* CsCuMnBr6 in P1: r²SCAN+U+rVV10 shifted to the HSE06 gap long-wavelength index of refraction 2.33, electronic part of the relative permittivity (εel) 5.43, refractive index at 589 nm 2.48, optical birefringence (λ → ∞) 0.179, birefringence at 589 nm 0.689, direct-transition absorption onset at α = 1 × 10⁴ cm⁻¹ 1.36 eV
* Li2Ga2Se3S in C2: r²SCAN shifted to the HSE06 gap long-wavelength index of refraction 2.28, electronic part of the relative permittivity (εel) 5.21, refractive index at 589 nm 2.40, optical birefringence (λ → ∞) 0.027, birefringence at 589 nm 0.037, Abbe number 15
* ordered Sn0.5Ge0.5Se in R3m: r²SCAN+rVV10 shifted to the HSE06 gap long-wavelength index of refraction 3.81, electronic part of the relative permittivity (εel) 14.5, refractive index at 589 nm 4.25, optical birefringence (λ → ∞) 0.122, birefringence at 589 nm 0.699, direct-transition absorption onset at α = 1 × 10⁴ cm⁻¹ 1.40 eV
* Mn3VO6 in Cmc2_1: r²SCAN+U shifted to the HSE06 gap long-wavelength index of refraction 2.17, electronic part of the relative permittivity (εel) 4.72, refractive index at 589 nm 2.27, optical birefringence (λ → ∞) 0.123, birefringence at 589 nm 0.139, Abbe number 15
* BiSbTe3 in R3m: r²SCAN+rVV10 shifted to the HSE06 gap long-wavelength index of refraction 5.49, electronic part of the relative permittivity (εel) 30.1, refractive index at 589 nm 6.97, optical birefringence (λ → ∞) 0.353, birefringence at 589 nm 1.835, direct-transition absorption onset at α = 1 × 10⁴ cm⁻¹ 0.85 eV
* RbAlCrF6 in Imma: r²SCAN+U shifted to the HSE06 gap long-wavelength index of refraction 1.42, electronic part of the relative permittivity (εel) 2.01, refractive index at 589 nm 1.43, optical birefringence (λ → ∞) 0.019, birefringence at 589 nm 0.021, Abbe number 88
* KTl3Be2F8 in P-3m1: r²SCAN shifted to the HSE06 gap long-wavelength index of refraction 1.67, electronic part of the relative permittivity (εel) 2.80, refractive index at 589 nm 1.70, optical birefringence (λ → ∞) 0.003, birefringence at 589 nm 0.004, Abbe number 36
* SmTbO2Se in P3m1: r²SCAN shifted to the HSE06 gap long-wavelength index of refraction 2.25, electronic part of the relative permittivity (εel) 5.07, refractive index at 589 nm 2.33, optical birefringence (λ → ∞) 0.036, birefringence at 589 nm 0.037, Abbe number 23
* Tl3AtF2 in P21/m: r²SCAN shifted to the HSE06 gap + SOC long-wavelength index of refraction 2.50, electronic part of the relative permittivity (εel) 6.27, refractive index at 589 nm 2.90, optical birefringence (λ → ∞) 0.106, birefringence at 589 nm 0.228, direct-transition absorption onset at α = 1 × 10⁴ cm⁻¹ 2.34 eV
* C16H10AgF6N4O2Sb in P-1: r²SCAN+rVV10 shifted to the HSE06 gap long-wavelength index of refraction 1.73, electronic part of the relative permittivity (εel) 3.00, refractive index at 589 nm 1.79, optical birefringence (λ → ∞) 0.388, birefringence at 589 nm 0.451, Abbe number 18
* Cs2CoPdO4 in C2/m: r²SCAN+U+rVV10 shifted to the HSE06 gap long-wavelength index of refraction 2.09, electronic part of the relative permittivity (εel) 4.37, refractive index at 589 nm 2.70, optical birefringence (λ → ∞) 0.881, birefringence at 589 nm 2.085, direct-transition absorption onset at α = 1 × 10⁴ cm⁻¹ 2.32 eV
* CuFe3(PO4)4 in Pm: r²SCAN+U shifted to the HSE06 gap long-wavelength index of refraction 2.15, electronic part of the relative permittivity (εel) 4.63, refractive index at 589 nm 2.06, optical birefringence (λ → ∞) 0.097, birefringence at 589 nm 0.657, direct-transition absorption onset at α = 1 × 10⁴ cm⁻¹ 1.40 eV
* C26H20B2Cl2N4O4 in P-1: r²SCAN+rVV10 shifted to the HSE06 gap long-wavelength index of refraction 1.95, electronic part of the relative permittivity (εel) 3.82, refractive index at 589 nm 2.17, optical birefringence (λ → ∞) 0.719, birefringence at 589 nm 1.093, direct-transition absorption onset at α = 1 × 10⁴ cm⁻¹ 1.92 eV
* Ba2HfF8 in Pnma: r²SCAN shifted to the HSE06 gap long-wavelength index of refraction 1.57, electronic part of the relative permittivity (εel) 2.45, refractive index at 589 nm 1.57, optical birefringence (λ → ∞) 0.014, birefringence at 589 nm 0.014, Abbe number 99
* LaY3V4O16 in C222: r²SCAN shifted to the HSE06 gap long-wavelength index of refraction 2.02, electronic part of the relative permittivity (εel) 4.09, refractive index at 589 nm 2.07, optical birefringence (λ → ∞) 0.166, birefringence at 589 nm 0.180, Abbe number 28
* LiScC in F-43m: r²SCAN shifted to the HSE06 gap long-wavelength index of refraction 3.03, electronic part of the relative permittivity (εel) 9.15, refractive index at 589 nm 3.58, direct-transition absorption onset at α = 1 × 10⁴ cm⁻¹ 1.71 eV, theoretical optical absorption onset relative to Eg 0.00 eV, direct-transition absorption onset at α = 10 × 10⁴ cm⁻¹ 1.88 eV
* KNaTa2O6 in P4/mmm: r²SCAN shifted to the HSE06 gap long-wavelength index of refraction 2.08, electronic part of the relative permittivity (εel) 4.33, refractive index at 589 nm 2.15, optical birefringence (λ → ∞) 0.000, birefringence at 589 nm 0.000, Abbe number 23
* CsPrTiS4 in P21/m: r²SCAN+rVV10 shifted to the HSE06 gap long-wavelength index of refraction 2.26, electronic part of the relative permittivity (εel) 5.13, refractive index at 589 nm 2.41, optical birefringence (λ → ∞) 0.104, birefringence at 589 nm 0.139, Abbe number 11
* Sn4OS3 in Pmn21: r²SCAN+rVV10 shifted to the HSE06 gap long-wavelength index of refraction 3.17, electronic part of the relative permittivity (εel) 10.0, refractive index at 589 nm 3.98, optical birefringence (λ → ∞) 0.100, birefringence at 589 nm 0.638, direct-transition absorption onset at α = 1 × 10⁴ cm⁻¹ 1.79 eV
* Mg2AsPO7 in Cm: r²SCAN shifted to the HSE06 gap long-wavelength index of refraction 1.65, electronic part of the relative permittivity (εel) 2.74, refractive index at 589 nm 1.67, optical birefringence (λ → ∞) 0.005, birefringence at 589 nm 0.005, Abbe number 71
* RbYCuBr6 in P1: r²SCAN+rVV10 shifted to the HSE06 gap long-wavelength index of refraction 1.86, electronic part of the relative permittivity (εel) 3.44, refractive index at 589 nm 2.04, optical birefringence (λ → ∞) 0.148, birefringence at 589 nm 0.282, direct-transition absorption onset at α = 1 × 10⁴ cm⁻¹ 2.25 eV
* CsNaPaCl6 in P-31c: r²SCAN+rVV10 shifted to the HSE06 gap long-wavelength index of refraction 1.57, electronic part of the relative permittivity (εel) 2.46, refractive index at 589 nm 1.59, optical birefringence (λ → ∞) 0.001, birefringence at 589 nm 0.001, Abbe number 48
* RbPb2BiCl8 in P2/m: r²SCAN shifted to the HSE06 gap + SOC long-wavelength index of refraction 2.01, electronic part of the relative permittivity (εel) 4.03, refractive index at 589 nm 2.12, optical birefringence (λ → ∞) 0.085, birefringence at 589 nm 0.109, Abbe number 10
* Sr2PbS3 in Immm: r²SCAN+rVV10 shifted to the HSE06 gap long-wavelength index of refraction 2.49, electronic part of the relative permittivity (εel) 6.21, refractive index at 589 nm 2.72, optical birefringence (λ → ∞) 0.209, birefringence at 589 nm 0.420, Abbe number 6.9
* NiGaF6 in R-3: r²SCAN+U shifted to the HSE06 gap long-wavelength index of refraction 1.62, electronic part of the relative permittivity (εel) 2.64, refractive index at 589 nm 1.67, optical birefringence (λ → ∞) 0.014, birefringence at 589 nm 0.018, Abbe number 15
* NiPd(NH3)4(C2O4)2·4H2O in I222: r²SCAN+U+rVV10 shifted to the HSE06 gap long-wavelength index of refraction 1.59, electronic part of the relative permittivity (εel) 2.52, refractive index at 589 nm 1.60, optical birefringence (λ → ∞) 0.170, birefringence at 589 nm 0.182, Abbe number 48
* Fr2TlAsCl6 in Fm-3m: r²SCAN+rVV10 shifted to the HSE06 gap long-wavelength index of refraction 2.18, electronic part of the relative permittivity (εel) 4.74, refractive index at 589 nm 2.51, direct-transition absorption onset at α = 1 × 10⁴ cm⁻¹ 1.93 eV, theoretical optical absorption onset relative to Eg 0.02 eV, direct-transition absorption onset at α = 10 × 10⁴ cm⁻¹ 2.72 eV
* Na2Cu2NpSe4 in C2/m: r²SCAN shifted to the HSE06 gap long-wavelength index of refraction 2.68, electronic part of the relative permittivity (εel) 7.19, refractive index at 589 nm 3.18, optical birefringence (λ → ∞) 0.391, birefringence at 589 nm 0.912, direct-transition absorption onset at α = 1 × 10⁴ cm⁻¹ 1.34 eV
* LiAgHgI4 in I-4: r²SCAN shifted to the HSE06 gap + SOC long-wavelength index of refraction 2.16, electronic part of the relative permittivity (εel) 4.67, refractive index at 589 nm 2.34, optical birefringence (λ → ∞) 0.010, birefringence at 589 nm 0.020, direct-transition absorption onset at α = 1 × 10⁴ cm⁻¹ 2.41 eV
* C16H20CoN14S2 in P-1: r²SCAN+rVV10 shifted to the HSE06 gap long-wavelength index of refraction 1.68, electronic part of the relative permittivity (εel) 2.82, refractive index at 589 nm 1.70, optical birefringence (λ → ∞) 0.189, birefringence at 589 nm 0.205, Abbe number 45
* CrP2O7 in P2_1: r²SCAN+U shifted to the HSE06 gap long-wavelength index of refraction 1.99, electronic part of the relative permittivity (εel) 3.97, refractive index at 589 nm 2.78, optical birefringence (λ → ∞) 0.290, birefringence at 589 nm 1.065, direct-transition absorption onset at α = 1 × 10⁴ cm⁻¹ 2.09 eV
* Li3Mg2PaSe6 in C2/m: r²SCAN shifted to the HSE06 gap long-wavelength index of refraction 2.45, electronic part of the relative permittivity (εel) 6.02, refractive index at 589 nm 2.63, optical birefringence (λ → ∞) 0.069, birefringence at 589 nm 0.095, Abbe number 9.3